First-principles data

With r2SCAN, we obtain for a Zn atom (bonded to 4 O; 3.11 Å from the defect) at interstitial H (charge -1; as a hydroxyl; nearest metals Zn at 2.5 Å, Zn at 2.8 Å, In at 2.8 Å, In at 2.8 Å and Zn at 2.8 Å) in amorphous In-Ga-Zn oxide (In:Ga:Zn = 5:1:3) (remark: not checked against measurements; a learned potential made the glass; it may ionize in a larger cell; metals trap two of the electrons, and in HSE06 such forms are almost never as stable as charge +1; includes a lasting rearrangement of the glass; without the cell's charged background, about 0.2 eV higher per unit of positive charge; with the core hole its sign may differ) an initial-state Zn 1s core-level binding energy shift relative to the Zn average in the defect-free film of 0.06 eV and an initial-state ΔBE(Zn 1s) vs. the same atom without the defect of 0.37 eV.
Calculations on a C atom (in CH3; bonded to 3 H, and to Si of the surface) of reacted InMe3 (split into C2H6BrIn (with Br from the slab, with no bond to the surface) and CH3 (on Si)) on Si(100)-(2×1):Br with Br–Si–Si–Br dimers (surface coverage 0.85 nm⁻²) with r2SCAN+rVV10 (remark: other products may be lower) yield a C-H bond distance of 1.09 angstrom, a C–Si bond length to the surface of 1.87 angstrom and a height above the topmost non-hydrogen atom of the adsorbate-free surface of -0.2 angstrom.
With r2SCAN, we obtain for an O atom (bonded to 1 In and 2 Ga; 3.36 Å from the defect) at an O vacancy (charge +2; the missing O was bonded to 2 In, 1 Ga and 1 Zn; nearest metals In at 2.3 Å, In at 2.6 Å, Zn at 2.7 Å, Ga at 2.7 Å and In at 3.4 Å) in amorphous phase of In-Ga-Zn-O with 2:3:1 cation stoichiometry (remark: not checked against measurements; a learned potential made the glass; without the cell's charged background, about 0.2 eV higher per unit of positive charge; with the core hole its sign may differ) an initial-state O 1s core-level binding energy shift relative to the O average in the defect-free film of 0.28 eV and an initial-state ΔBE(O 1s) vs. the same atom without the defect of 0.11 eV.
Calculations on *CH₃ + *O → *CH₂ + *OH on Ir(100) with rev-vdW-DF2 (remark: not checked against measurements) yield a ΔE_rxn (species adsorbed separately) of -0.43 eV.
With HSE06 ΔSCF on r2SCAN+rVV10 geometries, we obtain for a surface Zr atom (bonded to 6 O, and to N of the adsorbate; 0.8 Å below the adsorbate-free surface's top heavy atom; one of 2 alike) beside intact adsorbed SiH2(NHtBu)2 on bare m-ZrO₂(1̄11) surface (surface coverage 0.75 nm⁻²) (remark: its lab check passed, but had no case like this; less sure for a transition metal in a compound) a zirconium 3d5/2 core-electron binding energy shift (ΔCEBE) from the same level in the substrate of -0.06 eV.
Calculations on polar orthorhombic (Pca21) HfO2 with Sc on 12.5% of the cation sites and compensating vacancies on 3.12% of the O sites ((001) film at +2% biaxial strain, one quasi-random Hf28Sc4O62 cell, uniform polarization reversal through the tetragonal structure) with HSE06 on r2SCAN+rVV10 geometries (remark: not checked against measurements; the tetragonal structure is distorted) yield a barrier height for polarization switching of 70.0 meV per formula unit.
Calculations on an added cobalt atom in amorphous SiO₂ of low density (q = +1 e, Fermi level in mid-gap, arithmetic mean over the global-minimum sites of the cells) with HSE06 on r2SCAN geometries (remark: not checked against measurements; the glass is a bond-switching model) yield a solution energy with a gas-phase Co atom as reference of -1.73 eV.
Calculations on O on N's site next to interstitial H in h-BN (P63/mmc) (at the measured lattice, charge 0, atom: B with 1 H at 1.19 Å, 2 N at 1.49 Å and 1 O at 1.72 Å, 1.2 Å from the defect) with PBEsol ΔSCF on r2SCAN geometries (remark: such values missed their lab check, which had only other elements) yield a change in boron 1s binding energy from its perfect-crystal value of -0.24 eV.
Calculations on an O atom (neighbours Zn at 2.04 Å (which has 4 O), In at 2.12 Å (5 O), In at 2.31 Å (5 O); 2.66 Å from the defect) at interstitial H (charge -1; as H on metal; nearest metals In at 1.9 Å, In at 2.0 Å, In at 2.2 Å, In at 3.0 Å and Zn at 3.3 Å) in amorphous In-Zn oxide (In:Zn = 2:1) with r2SCAN ΔSCF (remark: not checked against measurements; a learned potential made the glass; usually not the lowest form at this charge; includes a lasting rearrangement of the glass; without the cell's charged background, about 0.2 eV higher per unit of positive charge) yield a XPS chemical shift ΔEb of the O 1s level relative to its mean in the defect-free film of -0.77 eV.
Calculations on a Zn atom (bonded to 4 O; 3.01 Å from the defect) at an O vacancy (charge +2; the missing O was bonded to 1 In and 3 Zn; nearest metals Zn at 2.3 Å, In at 2.4 Å, Zn at 2.8 Å, Zn at 2.9 Å and Zn at 3.0 Å) in amorphous In-Zn-O with In:Zn = 1:2 with LAK on r2SCAN geometries (remark: such values missed their lab check; a learned potential made the glass) yield a ⁶⁷Zn quadrupolar coupling constant C_Q of -18.4 MHz.
With optB88-vdW//rev-vdW-DF2, we obtain for the reaction MoCp(CO)2(NO)* → Mo(CO)2(NO)* + (Cp)* on Mo(321) precovered with 10.8 H per nm² (slab area 1.67 × 10⁻¹⁴ cm² per cell) (remark: the same calculation in rev-vdW-DF2 missed its lab check on clean surfaces' barriers; the barrier may be far too high, as the path may not begin at the reactant's lowest pose; only an estimate, as no saddle converged; the clean surface's value is doubtful) a change in apparent activation energy relative to the clean surface, both measured from the gas phase of 3.10 eV.
Calculations on Ru(Me-amd)2(CO)2 adsorbed on Ru(0001) precovered with 13.2 Al per nm² (1.59 nm² cell, Me-amd: N,N'-dimethylacetamidinate) with optB88-vdW//rev-vdW-DF2 (remark: the same calculation in rev-vdW-DF2 missed its lab check on clean surfaces; the search may have missed a lower arrangement of the layer) yield an energy of adsorption (negative = exothermic) of -2.03 eV.
With HSE06, we obtain for Bi_Sc in bixbyite Sc₂O₃ (8a site, CN = 6 (O), d_avg = 2.12 Å) a r_min(Bi–O), charge state q = +2 of 2.08 angstrom, an off-center displacement of Bi (charge state +2) of 0.01 angstrom, a r_min(Bi–O), charge state q = 0 of 2.29 angstrom, an off-center displacement of Bi (charge state 0) of 0.01 angstrom, a r_min(Bi–O), charge state q = -2 of 2.28 angstrom and an off-center displacement of Bi (charge state -2) of 0.61 angstrom.
Calculations on the reaction In(CH3)2* → InCH3* + CH3* (decomposition of an adsorbed fragment; the group's CH3 moves to a surface In atom that is three or more bonds from its site, and its In atom bonds to a surface N atom that is two bonds from its site) at two bonded surface atoms (In-H and N-In(CH3)2) on otherwise clean InN(10-10) (1.61 nm² cell) with RPBE//r2SCAN+rVV10 (remark: not checked against measurements; the initial surface has a lower form; the surface rearranged as it relaxed) yield an energy change of the reaction of -0.30 eV and a ΔEr to the product at the lowest-energy site found of -0.96 eV.
With ωB97M-V//ωB97X-D3(BJ), we obtain for the gas-phase dissociative electron attachment e⁻ + Cu(acac)(py) → Cu(acac)⁻ + pyridine (acac: acetylacetonato, py: pyridine) (remark: not checked against measurements) a thermodynamic threshold energy at 0 K of 1.01 eV.
With LAK on r2SCAN geometries, we obtain for an In atom (neighbours O at 2.07, 2.09, 2.09 and 2.12 Å; nearest metal In at 3.21 Å; 2.21 Å from the defect) at an O vacancy (charge +2; the missing O was bonded to 3 In; nearest metals In at 2.2 Å, In at 2.4 Å, In at 2.7 Å, Zn at 2.9 Å and In at 3.4 Å) in amorphous In-Zn-O with In:Zn = 5:1 (remark: such values missed their lab check, which had only other elements; a learned potential made the glass) a ¹¹⁵In quadrupolar coupling constant C_Q of 360 MHz and an EFG asymmetry parameter η of 0.41.
Calculations on the reaction O-H* + Si2Cl6 → O-Si(SiCl3)Cl2* + HCl (first ligand exchange; SiCl3 = trichlorosilyl) on hydroxylated MgO(111), with 13.1 bridging OH per nm² (simulation box cross-sectional area: 0.91 nm2) with HSE06-D3(BJ)//r2SCAN+rVV10 yield a computed gap between the highest occupied and lowest unoccupied levels of the unreacted thin slab (surface states included) of 3.84 eV, a highest occupied level of the slab relative to the vacuum level before the reaction of -4.51 eV, a slab LUMO energy relative to vacuum before the reaction step of -0.67 eV, a computed band gap of the thin slab after the reaction step (surface states included, any gas-phase product removed) of 3.83 eV, a position of the slab's highest filled level on the vacuum scale following the reaction and release of any volatile product of -6.14 eV and an E_LUMO − E_vac of the slab after reaction, with any gaseous byproduct removed of -2.31 eV.
With HSE06 ΔSCF on r2SCAN+rVV10 geometries, we obtain for a surface O atom (bonded to 5 La; 3.3 Å below the adsorbate-free surface's top heavy atom) beside the adsorbed product of the step O-H* + AlMe3 → O-AlMe2* + CH4 on hydroxylated hexagonal La2O3(0001), with 10.0 OH per nm² (coverage 0.83 per nm²) (remark: its lab check passed, but had no case like this; one of several forms of this termination; the surface is metastable, as it has a lower form; the product may have lower forms; a little less sure, as it converged slowly) an O 1s core ionization energy (relative to the vacuum level of the surface with no adsorbate, calibrated using one experimental peak) of 531.53 eV.
Calculations on ruthenium at the coincidence-lattice interface of iridium (111) with the (0001) face of β-phase Si₃N₄ (solute on the most open Ir site, one per 1.60 nm², 25:3 cell match, 30° rotation, Si₃N₄ strain 3.2% and 3.2%) with r2SCAN (remark: not checked against measurements; an idealized interface, with no sites tried inside the Si3N4) yield a segregation energy ΔE_seg from a bulk Ir substitutional site (negative if bound) of 0.12 eV.
With r2SCAN + transition-state theory with r2SCAN vibrations, we obtain for complex of one Al atom on an Ir site and one Ir vacancy in IrAl₃ (P6₃/mmc, hexagonal) (remark: this method missed its lab check on diffusion in compounds; its lowest form is Al vacancy plus 2 × Al on Ir's site; a lower path may exist; may depend on the cell's size; may not be converged with the cell's size; the crystal distorts easily, so it may depend on the cell; an unusually large prefactor, for which the harmonic approximation is untested) a log₁₀ of the defect's own diffusivity parallel to c (cm²/s, not multiplied by defect concentration) at 300 °C of -34.7.
With r2SCAN+rVV10, we obtain for wurtzite GaN with Mg on 16.7% of the cation sites and Hf on 16.7% of the cation sites ((0001) film at -2% biaxial strain, one quasi-random Ga32Mg8Hf8N48 cell, uniform polarization reversal through the layered hexagonal structure) (remark: not checked against measurements) a barrier height for polarization switching of 462.4 meV per formula unit, a ΔE between final and initial polarization states, E_final − E_initial, with dopants kept on their original sites of -1.3 meV per formula unit and a half of the polarisation reversal 2P_s along the c-axis of 130.4 μC cm⁻².
With r2SCAN molecular dynamics, we obtain for the Ga primary knock-on atom (PKA) in GaN (P6₃mc, hexagonal) (wurtzite, knock-on atom bonded to 4 N, 192-atom cell, 0 K, recoil along [-0.52 1 -0.48 0.13] (41° from a bond direction), path passing 0.5 Å from the Ga atom 3.2 Å ahead, one 46.9 eV trajectory) a ΔE_pot at 5.93 fs (relative to the pristine crystal) of 3.84 eV, a ΔE_pot at 7.94 fs (relative to the pristine crystal) of 5.77 eV, a ΔE_pot at 12.11 fs (relative to the pristine crystal) of 8.69 eV, a ΔE_pot at 17.77 fs (relative to the pristine crystal) of 18.58 eV, a ΔE_pot at 26.19 fs (relative to the pristine crystal) of 19.93 eV and a ΔE_pot at 39.23 fs (relative to the pristine crystal) of 20.98 eV.
With DD-RSH-CAM, we obtain for Siᵢ in ordered Ga₀.₈₇₅Al₀.₁₂₅As (F4̄3m, cubic) (atomically ordered alloy) (remark: the guest may have taken a host atom's site) a r_min(Si–As), charge state q = +4 of 2.36 angstrom.
With r2SCAN with half a core hole, we obtain for an O atom (neighbours Ga at 1.84 Å (which has 4 O), In at 2.16 Å (4 O), In at 2.19 Å (6 O), In at 2.44 Å (6 O); 2.66 Å from the defect) at an O vacancy (charge +2; the missing O was bonded to 2 In, 1 Ga and 1 Zn; nearest metals Zn at 2.3 Å, Ga at 2.3 Å, In at 2.4 Å, In at 2.4 Å and Zn at 3.7 Å) in melt-quenched amorphous InGaZnO₄ (quench rate 3 K/ps) (remark: such values missed their lab check; a learned potential made the glass) an E_onset(with defect) − E_onset(without defect) for the same atom's O K-edge absorption of 0.05 eV and a ΔE_centroid (O K-edge XAS, relative to the same atom without the defect) of 0.16 eV.